- La-doped polar orthorhombic (Pca2_1) Hf₀.₅Zr₀.₅O₂ with La on 6.25% of cation sites, compensating vacancies on 1.56% and uncompensated vacancies on 3.12% of the O sites, unstressed, a single quasi-random Hf₁₅Zr₁₅La₂O₆₁ supercell, uniform P reversal in which polar and spacer layers trade places: r2SCAN+rVV10 (remark: not checked against measurements; an electronic state is unsure; a structure wasn't relaxed in its final electronic state) energy of the reversed state relative to the start, with the dopants left in place 45.9 meV per formula unit
- polar orthorhombic (Pca21) Hf0.5Zr0.5O2 with Ti on 12.5% of the cation sites, (111) film at 0% biaxial strain, one quasi-random Hf14Zr14Ti4O64 cell, uniform polarization reversal with the polar and spacer layers swapping roles: r2SCAN (remark: not checked against measurements) energy of the reversed state relative to the start, with the dopants left in place -1.3 meV per formula unit, spontaneous polarization (half the charge switched along c) 45.6 μC/cm²
- polar orthorhombic (Pca21) ZrO2 with Sn on 6.25% of the cation sites, (001) film at +2% biaxial strain, one quasi-random Zr30Sn2O64 cell, uniform polarization reversal with the polar and spacer layers swapping roles: r2SCAN+rVV10 (remark: not checked against measurements) energy of the reversed state relative to the start, with the dopants left in place 0.0 meV per formula unit, spontaneous polarization (half the charge switched along c) 41.3 μC/cm²
- polar orthorhombic (Pca21) HfO₂ with Ti on 12.5% of the cation sites, (001) epitaxial film, biaxial strain of 0%, alloy modelled by one Hf₂₈Ti₄O₆₄ SQS, spatially uniform switching via a tetragonal structure: r2SCAN (remark: not checked against measurements) energy of the reversed state relative to the start, with the dopants left in place 3.6 meV per formula unit, spontaneous polarization (half the charge switched along c) 50.6 μC/cm²